DFT results

According to r2SCAN, the neutral lutetium self-interstitial in YLuS3 (Cmcm, no. 63) (30-atom supercell) has a maximum host-atom displacement of 0.226 Å. According to r2SCAN, the neutral zirconium self-interstitial in Zr5Sn3N (P63/mcm, no. 193) (36-atom supercell) has a maximum host-atom displacement of 1.085 Å. According to r2SCAN, the neutral oxygen interstitial in CaZn4Ge3 (P4/mmm, no. 123) (32-atom supercell) has a maximum host-atom displacement of 0.169 Å. According to r2SCAN, the neutral rhodium self-interstitial in fcc Rh (27-atom supercell) has a maximum host-atom displacement of 0.369 Å. According to r2SCAN, the neutral nitrogen self-interstitial in HfNb2WN4 (P-6m2, no. 187) (32-atom supercell) has a maximum host-atom displacement of 0.626 Å. According to r2SCAN, the neutral copper self-interstitial in Zr3NiCu2Al3 (P31m, no. 157) (27-atom supercell) has a maximum host-atom displacement of 0.536 Å. According to r2SCAN, a neutral H interstitial in SnSiO4 (Cmmm) (24-atom cell) has a maximum host-atom displacement of 0.389 Å. According to r2SCAN, the neutral fluorine self-interstitial in K2IrF6 (P-3m1, no. 164) (27-atom supercell) has a maximum host-atom displacement of 0.807 Å. At the r2SCAN level, the neutral carbon interstitial in La3ZnO (Imma, no. 74) (30-atom supercell) (remark: doubtful: the cell, or its vacuum, may be too small for this result) shows a maximum host-atom displacement of 0.741 Å. At the r2SCAN level, a neutral O interstitial in rutile HfO2 (P42/mnm) (24-atom cell) shows a maximum host-atom displacement of 0.619 Å. At the PBEsol level, the neutral copper interstitial in LaNbO4 (P2/c, no. 13) (24-atom supercell) shows a maximum host-atom displacement of 0.266 Å. At the r2SCAN level, a neutral O interstitial in Na2GeO3 (Cm) (36-atom cell) shows a maximum host-atom displacement of 0.604 Å.